Computed values

We ran DFT (r2SCAN) on V₃Ag (space group Cmmm) and found that its Vzz(Ag) is 4.77 ×10²¹ V/m² and its asymmetry parameter of the electric field gradient at Ag is 0.27.

When TlMnPaSe4 (space group P21/m) is calculated with r2SCAN+rVV10, the Vzz(Tl) is -8.82 ×10²¹ V/m², the asymmetry parameter of the electric field gradient at Tl is 0.03, the Vzz(Mn) is -3.36 ×10²¹ V/m², the asymmetry parameter of the electric field gradient at Mn is 0.17, the magnitude of CQ(Mn) is 26.8 MHz and the frequency of the uppermost Mn NQR line is 7.99 MHz.

When trisodium phosphide (Na₃P) (space group P6₃cm) is calculated with DFT (r2SCAN), the Vzz(P) is 0.94 ×10²¹ V/m² and the asymmetry parameter of the electric field gradient at P is 0.18.

We ran r2SCAN+rVV10 on BiCdInBr6 (space group P-31c) and found that its Vzz(Bi) is 1.61 ×10²¹ V/m², its asymmetry parameter of the electric field gradient at Bi is 0.00, its magnitude of CQ(Bi) is 16.4 MHz, its frequency of the uppermost Bi NQR line is 2.73 MHz, its Vzz(Cd) is -0.42 ×10²¹ V/m² and its asymmetry parameter of the electric field gradient at Cd is 0.00.

When Rb₂LiSbCl₆ (space group Fm-3m) is calculated with r2SCAN+rVV10, the Vzz(Rb) is 0.00 ×10²¹ V/m², the Vzz(Li) is 0.00 ×10²¹ V/m², the Vzz(Sb) is 0.00 ×10²¹ V/m², the Vzz(Cl) is 10.4 ×10²¹ V/m², the asymmetry parameter of the electric field gradient at Cl is 0.00 and the magnitude of CQ(Cl) is 20.6 MHz.

We ran DFT (r2SCAN) on Ba₅ZrN₄F₂ (space group Amm2) and found that its Vzz(Zr) is 0.22 ×10²¹ V/m², its asymmetry parameter of the electric field gradient at Zr is 0.89, its magnitude of CQ(Zr) is 0.917 MHz, its frequency of the uppermost Zr NQR line is 0.247 MHz, its Vzz(F) is -0.23 ×10²¹ V/m² and its asymmetry parameter of the electric field gradient at F is 0.97.

When ZrCoRuSi₂ (space group I-4m2) is calculated with DFT (r2SCAN), the Vzz(Zr) is -4.77 ×10²¹ V/m², the asymmetry parameter of the electric field gradient at Zr is 0.00, the magnitude of CQ(Zr) is 20.3 MHz, the frequency of the uppermost Zr NQR line is 6.09 MHz, the Vzz(Co) is 1.56 ×10²¹ V/m² and the asymmetry parameter of the electric field gradient at Co is 0.00.

When Ti2Ni3Zn (space group P4/mmm) is calculated with DFT (r2SCAN), the Vzz(Ti) is 0.12 ×10²¹ V/m², the asymmetry parameter of the electric field gradient at Ti is 0.00, the magnitude of CQ(Ti) is 0.688 MHz, the frequency of the uppermost Ti NQR line is 0.148 MHz, the Vzz(Zn) is -2.12 ×10²¹ V/m² and the asymmetry parameter of the electric field gradient at Zn is 0.00.

When LaCuAl (space group P21/c) is calculated with DFT (r2SCAN), the Vzz(La) is 10.5 ×10²¹ V/m², the asymmetry parameter of the electric field gradient at La is 0.25, the magnitude of CQ(La) is 52.1 MHz, the frequency of the uppermost La NQR line is 11.1 MHz, the Vzz(Cu) is 6.39 ×10²¹ V/m² and the asymmetry parameter of the electric field gradient at Cu is 0.03.

We ran r2SCAN+U+rVV10 on TlCeVCl₆ (space group P-31c) and found that its Vzz(Tl) is -2.17 ×10²¹ V/m², its asymmetry parameter of the electric field gradient at Tl is 0.00, its Vzz(V) is -0.27 ×10²¹ V/m², its asymmetry parameter of the electric field gradient at V is 0.00, its magnitude of CQ(V) is 0.344 MHz and its frequency of the uppermost V NQR line is 0.074 MHz.

When Ti₆NbZn (space group P4/mmm) is calculated with DFT (r2SCAN), the Vzz(Nb) is -5.93 ×10²¹ V/m², the asymmetry parameter of the electric field gradient at Nb is 0.00, the magnitude of CQ(Nb) is 45.9 MHz, the frequency of the uppermost Nb NQR line is 7.65 MHz, the Vzz(Zn) is 1.70 ×10²¹ V/m² and the asymmetry parameter of the electric field gradient at Zn is 0.00.

When RbBiIn₂Br₆ (space group R3) is calculated with r2SCAN+rVV10, the Vzz(Rb) is 4.14 ×10²¹ V/m², the asymmetry parameter of the electric field gradient at Rb is 0.00, the magnitude of CQ(Rb) is 13.4 MHz, the frequency of the uppermost Rb NQR line is 6.68 MHz, the Vzz(Bi) is 0.099 ×10²¹ V/m² and the asymmetry parameter of the electric field gradient at Bi is 0.00.